1. ordered Ga0.75Al0.25N (#160), [11-20] axis strained uniaxially by -0.8%: GFN1-xTB (tight binding) average volume per atom 12.7 Å3/atom
2. Zn6Se5O (#6): r2SCAN50+SOC average volume per atom 20.5 Å3/atom
3. W2GaC (P63/mmc), at 1.5 GPa: HSE12 average volume per atom 13.0 Å3/atom
4. Y2InN (#166): SevenNet-l3i5 (machine-learned potential) average volume per atom 21.0 Å3/atom
5. ordered Ge0.25Si0.75 (#51): LDA average volume per atom 20.3 Å3/atom
6. TaTi2SiC4 (#156), [0001] axis strained uniaxially by -2.4%: HSE06 average volume per atom 12.5 Å3/atom
7. YScSb (#129): SCAN average volume per atom 25.4 Å3/atom
8. ordered ZnS0.75Te0.25 (#160): HSE06 average volume per atom 22.1 Å3/atom
9. ScZrNiZn (P4mm): HSE06 average volume per atom 17.3 Å3/atom
10. Al2InP3 (#182), (10-10) plane strained biaxially by -3.6%: r2SCAN average volume per atom 17.2 Å3/atom
11. Al2TaNbSe8 (#71): HISS+SOC average volume per atom 23.1 Å3/atom
12. antiperovskite Mn3CuN (Pm-3m): MACE-MPA-0 (machine-learned potential) (remark: not the ground state) average volume per atom 11.1 Å3/atom
13. TaNi6Sn (P4/mmm), -1% biaxial strain in the (110) plane: PET-OMat-S (machine-learned potential) average volume per atom 12.5 Å3/atom
14. ordered K1.5Na0.5Se (#115): SevenNet-0 (machine-learned potential) average volume per atom 36.0 Å3/atom
15. MgCd2ZnSSe3 (#6): r2SCAN average volume per atom 25.7 Å3/atom
16. Cs2SnCl4Br2 (#12): PET-OMAD-S (machine-learned potential) average volume per atom 32.8 Å3/atom
17. Si2Ge3C (Imm2): SevenNet-l3i5 (machine-learned potential) (remark: doubtful: it relaxed to a cell whose proportions differ from the given one's by over 8%) average volume per atom 18.2 Å3/atom
18. Ca4Cd4SiGe3 (#107): PBEsol average volume per atom 22.9 Å3/atom
19. ordered Sn0.25Ge0.125Si0.625 (#111): HISS average volume per atom 23.4 Å3/atom
20. Lu2CrAuC (#123), at p = 4 GPa: r2SCAN average volume per atom 17.3 Å3/atom
21. CaHgCl2 (#166): PBEsol average volume per atom 32.0 Å3/atom
22. Pd2CuAl3 (P-3m1): LDA average volume per atom 13.4 Å3/atom
23. SbSeCl (#12): rVV10 average volume per atom 28.0 Å3/atom
24. Nb3Si5As (#5): PET-OMat-S (machine-learned potential) average volume per atom 15.1 Å3/atom